Within r²SCAN+U, NiInO3 (nickel indium oxide) (space group Pnma) (remark: has imaginary modes; without LO-TO splitting) is found to have a highest-frequency Γ mode without LO–TO splitting of 613 1/cm.
MoCoP (space group Pnma) was studied in r2SCAN meta-GGA, where its distance between the nearest cobalt and phosphorus atoms equals 2.18 angstrom and its distance between the nearest molybdenum and phosphorus atoms equals 2.36 angstrom.
Within HSE06 + SOC, half-Heusler titanium cobalt antimonide is found to have an intrinsic Seebeck coefficient at 900 K with DOS scattering of -20 uV/K.
YMg2Cr3S8 (yttrium magnesium chromium sulfide) (space group R-3m) (300 K) was studied in r2SCAN meta-GGA, where its 100 × F_cubic/F_harmonic at classical thermal displacements equals 17, its four-phonon scattering as a percentage of all scattering of heat-carrying phonons equals 6 and its wave-like tunneling share of κL in percent equals 2.
Ba2CuF2O2 (space group I4/mmm) was studied in r2SCAN meta-GGA (remark: without LO-TO splitting), where its highest-frequency Γ mode without LO–TO splitting equals 529 1/cm.
Electrons in V3Zn2N (vanadium zinc nitride) (space group P4132) was studied in r²SCAN + SOC (remark: The undoped crystal's own electrons and holes change the coefficient by 10 μV/K or more up to 10²¹ per cm³ at 300 K, up to 10²¹ at 600 K and up to 10²¹ at 900 K, and the second set's often at heavier doping and lower temperature too. Those values, of which some even have their sign reversed, hang on the overlap, and on giving electrons and holes the same relaxation time. r2SCAN can close a real gap. HSE06 gives these bands no gap), where its Seebeck coefficient at 600 K and a carrier concentration of 1e+18 cm⁻³ equals -20 uV/K, its Seebeck coefficient at 600 K and a carrier concentration of 1e+19 cm⁻³ equals -20 uV/K, its Seebeck coefficient at 600 K and a carrier concentration of 1e+20 cm⁻³ equals -22 uV/K and its Seebeck coefficient at 600 K and a carrier concentration of 1e+21 cm⁻³ equals -35 uV/K.
shandite Co3S2Sn2 was studied in r2SCAN meta-GGA, where its density of states at the Fermi level with spin-orbit coupling equals 0.24 per eV per atom.
CsNH2SO3 (space group P21/c) was studied in r2SCAN meta-GGA, where its low-frequency dielectric constant equals 5.5.